Simulation summary

compound  symmetry  method  calculated band gap [eV]
MoHf₁₅C₁₆  Im3̄m, #229  DFT-r2SCAN  0.00